Calculated properties

## Al2CO in R-3m
r2SCAN + spin-orbit coupling results
remark: The undoped crystal's own electrons and holes change the coefficient by 10 μV/K or more up to 10¹⁸ per cm³ at 900 K, and the second set's often at heavier doping and lower temperature too. Those values hang on the gap, and on giving electrons and holes the same relaxation time. r2SCAN usually makes a gap too narrow. HSE06 gives these bands a gap of 1.76 eV
undoped carriers of each sign (600 K): 5.2e+14 per cm³

## CsTl2IrBr8 in P2/m
r2SCAN+rVV10 results
states at Fermi level with spin-orbit coupling: 0.29 per eV per atom

## Ba2SrAg in Cmcm
DFT-r2SCAN results
field gradient Vzz (Ba): -1.97 ×10²¹ V/m²
field gradient's asymmetry (Ba): 0.99
quadrupole coupling size (Ba): 11.2 MHz
highest NQR line (Ba): 6.48 MHz
field gradient Vzz (Sr): 3.75 ×10²¹ V/m²
field gradient's asymmetry (Sr): 0.42

## Mg3Nb2O8 in Cmce, W on Nb's site, in the growth that favours it most
r2SCAN with HSE06 band edges results
formation energy with Fermi level at valence band top (charge +1): -3.34 eV
formation energy with Fermi level at valence band top (charge 0): 1.19 eV
formation energy with Fermi level at valence band top (charge -1): 6.49 eV
formation energy with Fermi level at valence band top (charge -2): 12.43 eV
formation energy with Fermi level at valence band top (charge -3): 18.40 eV

## K2NpI2Cl4 in C2/m
r2SCAN+rVV10 results
electron density of states mass: 12 m_e
effective density of conduction states at 300 K: 1e+21 per cm³
distance to the next conduction band of its spin: 0.07 eV
hole mass: 6.3 m_e
hole density of states mass: 6.0 m_e
effective density of valence states at 300 K: 3.7e+20 per cm³

## Sc4RuAl in F-43m
DFT-r2SCAN results
electrons outside the atoms per formula unit: 0.09

## Nb2VPd9 in P4/mmm
DFT-r2SCAN results
field gradient Vzz (Nb): 0.38 ×10²¹ V/m²
field gradient's asymmetry (Nb): 0.00
quadrupole coupling size (Nb): 2.92 MHz
highest NQR line (Nb): 0.486 MHz
field gradient Vzz (V): 1.59 ×10²¹ V/m²
field gradient's asymmetry (V): 0.00

## Rb2Cu2NiCl6 in P-1
r2SCAN+U+rVV10 shifted to the HSE06 gap results
onset of direct absorption at 1 per μm: 3.20 eV
theoretical onset above band gap: 0.05 eV
onset of direct absorption at 10 per μm: 5.41 eV
direct absorption at 589 nm: 0.00 per μm
efficiency of an ideal solar cell 0.5 μm thick by direct absorption: 2.8 %

## MgAuIn2 in Cmcm
DFT-r2SCAN results
quadrupole coupling size (Au): 59.5 MHz
highest NQR line (Au): 31.2 MHz

## CaMnRuAs2 in I-4m2
r2SCAN + spin-orbit coupling results
orbital moments (spins along [−0.06 0 1], Mn): 0.028 μB
orbital moments (spins along [−0.06 0 1], Ru): 0.003 μB
orbital moments (spins along [−0.06 0 1], As): 0.004 μB
orbital moments (spins along b, Mn): 0.022 μB
orbital moments (spins along b, As): 0.003 μB

## Hf3PdPt2ZnIn2 in Amm2
DFT-r2SCAN results
field gradient Vzz (Pt): 32.2 ×10²¹ V/m²
field gradient's asymmetry (Pt): 0.35

## SrAuAl4 in Cmcm
DFT-r2SCAN results
field gradient Vzz (Au): -3.74 ×10²¹ V/m²
field gradient's asymmetry (Au): 0.63

## V4CrMn in P4/mmm
DFT-r2SCAN results
log moment slope with log volume: 36.3
hydrostatic bulk modulus: 94.6 GPa

## amorphous Sb30Se70
r2SCAN+rVV10 results
mean Born charge (Sb): 2.96 e
mean Born charge (Se): -1.27 e

## Li3MnCr2Se6 in C2/m
r2SCAN + spin-orbit coupling results
magnetic anisotropy energy: 0.19 meV per magnetic atom

## ZnRu2O6 in P42/mnm
r2SCAN + spin-orbit coupling results
orbital moments (spins along c, Ru): -0.012 μB
orbital moments (spins along a, Ru): -0.009 μB

## BaCa2LaNi in P4/mmm
DFT-r2SCAN results
net magnetic moment: 0.00 μB/atom

## MgCuP in Pnma
GW (G0W0@HSE06) results
theoretical least direct gap: 1.53 eV
theoretical band gap with spin-orbit coupling: 0.73 eV
theoretical least direct gap with spin-orbit coupling: 1.53 eV

## AgZn2F5 in Cmcm
r2SCAN + spin-orbit coupling results
undoped carriers of each sign (900 K): 2.7e+15 per cm³

## Pb2ZrTiO6 in R3m, Ti-site Nb (NbTi), optimal growth conditions for forming the defect
r2SCAN with HSE06 band edges results
remark: further charges may be stable
formation energy with Fermi level in mid gap: -0.38 eV

## Cr3Mn2Ga2 in R-3m
r2SCAN + spin-orbit coupling results
orbital moments (spins along c, Mn): 0.007 μB
orbital moments (spins along a, Mn): 0.010 μB

## Si4N2O5 glass, Si-on-O antisite defect (SiO), mean across sites
DFT-HSE06 results
remark: this method failed its lab check in oxides; a learned potential made the glass; HSE06 spreads holes too much in silica
effective correlation energy U (charge +1): 0.42 eV
effective correlation energy U (charge 0): 1.97 eV
effective correlation energy U (charge -1): 1.02 eV

## HfTiO4 in P-1, Nb on Hf's site
r2SCAN with HSE06 band edges results
transition level above valence band (+1/0): 3.94 eV
transition level below conduction band (+1/0): 0.98 eV
transition level below conduction band (0/-1): 0.69 eV

## ScZrRhAu in P4mm, 197Au Mössbauer resonance
DFT-r2SCAN results
quadrupole splitting (Au): -0.98 mm/s
field gradient Vzz (Au): -9.22 ×10²¹ V/m²
field gradient's asymmetry (Au): 0.00

## Y4Ir2Ag in R-3m
DFT-r2SCAN results
field gradient Vzz (Ir): 2.24 ×10²¹ V/m²
field gradient's asymmetry (Ir): 0.00
quadrupole coupling size (Ir): 44.2 MHz
highest NQR line (Ir): 22.1 MHz

## MoAl5 in P6_322, valence-band holes
HSE06 + spin-orbit coupling results
Seebeck coefficient at 300 K (doping 1e+20 per cm³): 3 μV/K

## Ti5Co4Ga in P4/mmm
r2SCAN + spin-orbit coupling results
magnetic anisotropy constant: -0.031 MJ/m³
magnetic anisotropy energy: -0.0067 meV per magnetic atom

## MgCd7O8 in P3m1
DFT-r2SCAN results
hole polaron mass: 2.8 m_e

## MgHfZr2 in R-3m
DFT-r2SCAN results
electrons outside the atoms per formula unit: 0.03

## CaLaCr2O6 in Pmn2_1
r2SCAN+U shifted to the HSE06 gap results
refractive index at 589 nm: 1.72

## Fr4HgBi2 in R-3m
r2SCAN+rVV10 results
field gradient Vzz (Hg): -59.9 ×10²¹ V/m²
field gradient's asymmetry (Hg): 0.00
quadrupole coupling size (Hg): 561 MHz
highest NQR line (Hg): 280 MHz

## Tl2(IO3)3 in P-1, O-site Cl (ClO), site multiplicity 2, Wyckoff letter i, coordinates 0.41, 0.2, 0.41
DD-RSH-CAM results
transition level above valence band (+1/-1): 2.61 eV
transition level below conduction band (+1/-1): 1.24 eV